r2SCAN+U gives K₂MnV₂O₇ [P4̄2₁m, no. 113] an electron effective mass of 15.00 electron masses. r²SCAN gives ThZn₃Ga [I4mm, no. 107] an absorption of a small sphere in water (400 to 700 nm) of 12 μm²/μm³ and an absorption of a small sphere in water (700 to 1350 nm) of 4.4 μm²/μm³.